Simulation summary

Compound  Space group  Functional  Remark  Energy of formation [eV per atom]
intermetallic Mo2RhCu  Pmmm, #47  MS-PBEl  doubtful: it includes the strain energy of another functional's geometry  0.01